crystal; case; theory; remark; result
indium gallium oxide (amorphous, 3 In per 1 Ga); "O atom (neighbours In at 2.06 Å (which has 5 O), In at 2.09 Å (4 O), In at 2.14 Å (6 O); 3.53 Å from the defect) at an O vacancy (charge +2; the missing O was bonded to 3 In; nearest metals In at 2.5 Å, In at 2.6 Å, In at 2.9 Å, Ga at 3.1 Å and In at 3.2 Å), broadened by 1 eV, energy scale aligned to the experimental peak of ZnO"; r2SCAN with half a core hole; "such values missed their lab check; a learned potential made the glass; includes a lasting rearrangement of the glass"; "X-ray absorption peak energy Ep (O K edge, 5th of 6 peaks) 544.0 eV; X-ray absorption peak energy Ep (O K edge, 6th of 6 peaks) 546.6 eV"
amorphous indium gallium zinc oxide with an atomic ratio of In:Ga:Zn = 1:3:2; "O atom (neighbours Ga at 1.89 Å (which has 4 O), Zn at 1.93 Å (3 O), Ga at 1.96 Å (5 O); 2.99 Å from the defect) at an O vacancy (charge 0; the missing O was bonded to 2 Ga and 1 Zn; nearest metals Ga at 1.5 Å, Ga at 1.6 Å, Zn at 1.9 Å, Ga at 3.5 Å and Zn at 3.5 Å), broadened by 1 eV, energy scale aligned to the experimental peak of ZnO"; r2SCAN with half a core hole; "such values missed their lab check; a learned potential made the glass"; X-ray absorption peak energy Ep (O K edge, 5th of 5 peaks) 543.5 eV